Simulation summary

- Pb2GaNbO6 (P4/mmm), +1% biaxial strain in the (100) plane, other dimensions held: MACE-MPA-0 (machine-learned potential) energy difference ΔE with respect to the unstrained lattice 2.933 meV/atom, avg. in-plane stress (+ = tension) 3.461 GPa
- elemental silicon-II, +4.5% uniaxial strain along [110], other dimensions held: MACE-MPA-0 (machine-learned potential) energy difference ΔE with respect to the unstrained lattice 14.34 meV/atom, uniaxial tensile stress (negative in compression) 6.530 GPa
- Mg₃CdF₈ (Cmmm, orthorhombic), +4.5% uniaxial strain along [100]: DFT-PBEsol energy difference ΔE with respect to the unstrained lattice 10.59 meV/atom, uniaxial tensile stress (negative in compression) 6.169 GPa
- beta-lithium metagallate, +0.5% biaxial strain in the (010) plane: PET-OMat-S (machine-learned potential) energy difference ΔE with respect to the unstrained lattice 0.293 meV/atom, avg. in-plane stress (+ = tension) 0.815 GPa
- defect chalcopyrite zinc indium telluride, -1.6% biaxial strain in the (001) plane: PET-MAD-S 1.6 (machine-learned potential) energy difference ΔE with respect to the unstrained lattice 2.447 meV/atom, avg. in-plane stress (+ = tension) -0.736 GPa
- Al4P2AsSb (Cm), +3% uniaxial strain along [010], other dimensions held: GFN1-xTB (tight binding) energy difference ΔE with respect to the unstrained lattice 6.957 meV/atom, uniaxial tensile stress (negative in compression) 3.230 GPa
- YSc₃InN₅ (R3m, rhombohedral), +0.75% shear strain between [1-100] and [0001]: DFT-PBEsol energy difference ΔE with respect to the unstrained lattice 0.231 meV/atom, shear component of the stress tensor 0.827 GPa
- GaAlAsBi (I2₁2₁2₁, orthorhombic), +2% biaxial strain in the (001) plane: DFT (LDA) energy difference ΔE with respect to the unstrained lattice 5.443 meV/atom, avg. in-plane stress (+ = tension) 1.643 GPa
- Ta₂NbN₃ (P3, trigonal), -2.4% uniaxial strain along [11-20]: DFT-PBEsol energy difference ΔE with respect to the unstrained lattice 9.186 meV/atom, uniaxial tensile stress (negative in compression) -10.56 GPa
- MgZn₃O₄ (Cm, monoclinic), -1.2% biaxial strain in the (100) plane: rigid-ion Morse (force field) energy difference ΔE with respect to the unstrained lattice 1.897 meV/atom, avg. in-plane stress (+ = tension) -2.215 GPa
- GaInAsSb (R3m, rhombohedral), +4.5% uniaxial strain along [0001], other dimensions held: PBEsol+D3(BJ) energy difference ΔE with respect to the unstrained lattice 17.71 meV/atom, uniaxial tensile stress (negative in compression) 4.672 GPa
- WMoSe4, sheet, +2% biaxial strain in its plane: Stillinger-Weber (force field) energy difference ΔE with respect to the unstrained lattice 10.91 meV/atom, avg. in-plane σ2D (tension > 0) 2.670 N/m